1. Ru2V3TiSi4 in Amm2, #38: r²SCAN (remark: doubtful: the cell and its end members may not have kept one structure) energy of mixing from Ti2RuSi2 and V2RuSi2 in the P4/mbm structure 13.75 meV/atom